Calculated properties

formula  system  theory  remark  result
anatase TiO2 supercell of 8 formula units with 2 In and 1 Mo substituting for Ti  most favorable arrangement found, P1 symmetry, no external stress  r²SCAN+rVV10  not checked against measurements  effective coordination number of In 5.9; largest displacement of In from its ideal site 0.22 Å; mean bond length of Mo 1.890 Å; shortest bond of Mo 1.776 Å; effective coordination number of Mo 5.5; largest displacement of Mo from its ideal site 0.22 Å
thermal ALD of RuSi on Ru/Si-terminated CsCl-type RuSi(110) from Ru(tmm)(CO)3, then SiCl4, then H2  doses: 10 Pa for 2 s then 100 Pa for 10 s then 100 Pa for 10 s, with 5 s purges, tmm: trimethylenemethane  a mean-field microkinetic model on r²SCAN+rVV10//rev-vdW-DF2 (worse than guessing on published processes)  this model missed its lab check; the model has no sink for the precursor's carbon, so any that stays limits growth; some by-products' volatility is assumed; no growth of RuSi; that may be false, as this functional puts deposition too far uphill  net Ru growth per cycle (300 °C) 0.11 atoms/nm²; net Si growth per cycle (300 °C) 0.17 atoms/nm²
amorphous ternary oxide containing indium and gallium in a mole ratio of 1 to 5  O atom (bonded to 3 Ga; 3.38 Å from the defect) at an O vacancy (charge +2; the missing O was bonded to 1 In and 2 Ga; nearest metals Ga at 2.0 Å, In at 2.4 Å, Ga at 2.5 Å, Ga at 3.4 Å and Ga at 3.7 Å)  HSE06 on r²SCAN geometries  such values missed their lab check; a learned potential made the glass; the structure isn't a minimum in HSE06; includes a lasting rearrangement of the glass  quadrupole coupling C_Q of ¹⁷O 6.04 MHz
reaction CH3C* → CH3* + C* on Sc/Si-terminated ScSi(010) (axes c < a < b)  -  harmonic transition-state theory on RPBE//rev-vdW-DF2  -  log10 of the forward rate constant in s⁻¹ (200 °C) -1.2; log10 of the forward rate constant in s⁻¹ (300 °C) 1.4; log10 of the forward rate constant in s⁻¹ (400 °C) 3.2
a-SiO2 terminated by OH at an areal density of 4.1 nm⁻²  band of the wag of CH2 bonded to C and Si (one mode per cell) at the reacting site after the step O-H* + Si(nPr)Cl3 → O-Si(nPr)Cl2* + HCl, in-plane cell area of 1.5 nm²  r²SCAN+rVV10  not checked against measurements; one small patch, and a learned potential made the glass; the product may have lower forms  infrared intensity (per cell, field normal to the surface) 12 km/mol
clean (-111)-oriented monoclinic HfO2 surface  Si atom (in C3H10NSi; bonded to N and 3 C) of reacted SiMe3(NHSiMe3) (split into C3H9Si (on O) and C3H10NSi (on Hf)), adsorbate coverage of 0.76 per nm²  r²SCAN ΔSCF on r²SCAN+rVV10 geometries  not checked against measurements; other products may be lower  core-level Si 2p3/2 binding-energy shift (relative to Si bonded to N and 3 C in gaseous SiMe3(NHSiMe3)) -0.76 eV; initial-state part of the Si 2p3/2 shift (relative to Si bonded to N and 3 C in gaseous SiMe3(NHSiMe3)) 0.34 eV; final-state (screening) part of the Si 2p3/2 shift (relative to Si bonded to N and 3 C in gaseous SiMe3(NHSiMe3)) -1.10 eV
thermal ALD cycle RhH(PF3)4 → purge → AlH(CH3)2 → purge for RhAl on the Al/Rh-terminated (110) surface of RhAl  doses: 10 Pa for 2 s then 100 Pa for 10 s, with 5 s purges  a mean-field microkinetic model on RPBE//rev-vdW-DF2 (worse than guessing on published processes)  this model missed its lab check; growth from the precursor alone may be false; saturation is unsure, as dense layers rebuild the surface; no growth of RhAl, with solid C favoured; that may be false, as this functional puts deposition too far uphill; not yet steady  net Al growth per cycle (300 °C) 0.035 atoms/nm²; net Rh growth per cycle (300 °C) 0.00 atoms/nm²
the gas-phase reaction Zr(NEtMe)(OMe)3 → Zr(NHMe)(OMe)3 + C2H4  -  PBE0-D3(BJ)  not checked against measurements  activation enthalpy at 298 K (one step) 272.9 kJ/mol; activation entropy at 298 K and 1 bar (one step) 14 J/(mol K)
reaction Rh(MeCp)(chd)* → Rh(cyclo[CH2CHCHCHCHCH])(MeCp)* + H* on Rh(211)  chd: 1,3-cyclohexadiene  optB88-vdW//rev-vdW-DF2  the same calculation in rev-vdW-DF2 missed its lab check; DFT didn't follow the whole path  activation barrier from the adsorbed reactant 0.06 eV; energy of the transition state relative to the gas-phase reactant -3.01 eV
gaseous AlCl(OEt)⁻  anion of: chloro(ethoxo)aluminium  ωB97M-V//ωB97X-D3(BJ)  -  ground-state spin multiplicity 1
Mo(CO)* → Mo* + CO* on the Mo(321) surface  -  optB88-vdW//rev-vdW-DF2  the same calculation in rev-vdW-DF2 missed its lab check  activation barrier from the adsorbed reactant 0.35 eV
bare W(110)  reaction HfI4 → HfI3* + I* at a full inhibitor layer of butanal (bound by butanal → C4H7O* + ½ H2; 4.0 per nm²), 1.48 nm² cell, gas at 10 Pa  transition-state theory on optB88-vdW//r²SCAN+rVV10  not checked against measurements; from a constrained structure, not a true saddle; the inhibitors move aside, over an unknown barrier; the product can fall back, so it assumes a further step that takes 1 s; with estimated vibrations  log10 of the net rate per site in s⁻¹, ignoring competing reactions (150 °C) -24.0; log10 of the net rate per site in s⁻¹, ignoring competing reactions (250 °C) -20.7; log10 of the net rate per site in s⁻¹, ignoring competing reactions (350 °C) -19.6